First-principles data

r2SCAN+rVV10 predicts that recoil-free γ-ray resonance absorption by gold-197 in HgAuF5 (P-1, No. 2) has an Au quadrupole splitting of -1.66 mm/s, an electric field gradient (EFG) Vzz at gold nuclei of -15.0 ×10²¹ V/m² and a ηQ(Au) of 0.54.
r²SCAN gives recoil-free γ-ray resonance absorption by gold-197 in Ag4Au4Sn (I4/mmm, No. 139) an Au quadrupole splitting of -0.32 mm/s, an electric field gradient (EFG) Vzz at gold nuclei of -3.00 ×10²¹ V/m² and a ηQ(Au) of 0.20.
r2SCAN+rVV10 predicts that recoil-free γ-ray resonance absorption by gold-197 in Rb4AgAuSb2 (C2/m, No. 12) has an Au quadrupole splitting of -5.10 mm/s, an electric field gradient (EFG) Vzz at gold nuclei of -48.1 ×10²¹ V/m² and a ηQ(Au) of 0.02.
r2SCAN+rVV10 gives recoil-free γ-ray resonance absorption by gold-197 in BaAuScTe3 (C2/m, No. 12) an Au quadrupole splitting of 0.88 mm/s, an electric field gradient (EFG) Vzz at gold nuclei of 7.95 ×10²¹ V/m² and a ηQ(Au) of 0.50.
r²SCAN gives recoil-free γ-ray resonance absorption by iridium-193 in LaIrSi2 (R-3m, No. 166) an Ir quadrupole splitting of 3.31 mm/s, an electric field gradient (EFG) Vzz at iridium nuclei of 21.5 ×10²¹ V/m² and a ηQ(Ir) of 0.00.
r²SCAN gives recoil-free γ-ray resonance absorption by gold-197 in Y5PtAu2 (Pbam, No. 55) an Au quadrupole splitting of -3.40 mm/s, an electric field gradient (EFG) Vzz at gold nuclei of -28.9 ×10²¹ V/m² and a ηQ(Au) of 0.83.
r2SCAN+rVV10 predicts that recoil-free γ-ray resonance absorption by gold-197 in CsMgAuS2 (Cmme, No. 67) has an Au quadrupole splitting of -5.80 mm/s, an electric field gradient (EFG) Vzz at gold nuclei of -52.4 ×10²¹ V/m² and a ηQ(Au) of 0.52.
r²SCAN gives recoil-free γ-ray resonance absorption by gold-197 in LaAuZn3 (I4mm, No. 107) an Au quadrupole splitting of -0.72 mm/s, an electric field gradient (EFG) Vzz at gold nuclei of -6.80 ×10²¹ V/m² and a ηQ(Au) of 0.00.
r2SCAN+rVV10 gives recoil-free γ-ray resonance absorption by gold-197 in AuSb2Xe2F12 (P-1, No. 2) an Au quadrupole splitting of -1.75 mm/s, an electric field gradient (EFG) Vzz at gold nuclei of -15.0 ×10²¹ V/m² and a ηQ(Au) of 0.80.
r²SCAN gives recoil-free γ-ray resonance absorption by iridium-193 in La3Mg3Ir2Pd (P-62m, No. 189) an Ir quadrupole splitting of 2.64 mm/s, an electric field gradient (EFG) Vzz at iridium nuclei of 17.1 ×10²¹ V/m² and a ηQ(Ir) of 0.00.
r²SCAN predicts that the 193Ir Mössbauer spectrum of Sc4IrAl3 (Pmmm) has an Ir quadrupole splitting of -2.21 mm/s, an electric field gradient (EFG) Vzz at iridium nuclei of -12.9 ×10²¹ V/m² and a ηQ(Ir) of 0.84.
r²SCAN gives recoil-free γ-ray resonance absorption by gold-197 in ScZr2Au (P4mm, No. 99) an Au quadrupole splitting of -1.68 mm/s, an electric field gradient (EFG) Vzz at gold nuclei of -15.8 ×10²¹ V/m² and a ηQ(Au) of 0.00.
r²SCAN predicts that recoil-free γ-ray resonance absorption by gold-197 in Sc4AuAlC2 (P-6m2, No. 187) has an Au quadrupole splitting of 1.14 mm/s, an electric field gradient (EFG) Vzz at gold nuclei of 10.8 ×10²¹ V/m² and a ηQ(Au) of 0.00.
r2SCAN+rVV10 gives the 197Au Mössbauer spectrum of Ba2AuHfTe5 (Cmc21) an Au quadrupole splitting of 3.15 mm/s, an electric field gradient (EFG) Vzz at gold nuclei of 28.2 ×10²¹ V/m² and a ηQ(Au) of 0.57.
r²SCAN gives recoil-free γ-ray resonance absorption by iridium-193 in La5IrAu2N (Cmc2_1, No. 36) an Ir quadrupole splitting of -1.08 mm/s, an electric field gradient (EFG) Vzz at iridium nuclei of -6.92 ×10²¹ V/m² and a ηQ(Ir) of 0.26.
r²SCAN predicts that recoil-free γ-ray resonance absorption by iridium-193 in La6Rh2Ir (P2_1/c, No. 14) has an Ir quadrupole splitting of -1.69 mm/s, an electric field gradient (EFG) Vzz at iridium nuclei of -9.57 ×10²¹ V/m² and a ηQ(Ir) of 0.96.